{"formula": "thermal ALD cycle RuCp(CO)2Et/purge/N2H4/purge for Ru growth on Ru(10-11)", "case": "doses: 10 Pa for 2 s then 100 Pa for 10 s, with 5 s purges", "xc": "a mean-field microkinetic model on rev-vdW-DF2 (worse than guessing on published processes)", "remark": "this model missed its lab check; the model has no sink for the precursor's carbon, so any that stays limits growth; self-limited growth", "net GPC (Ru, 400 °C) [atoms/nm²]": 2.7}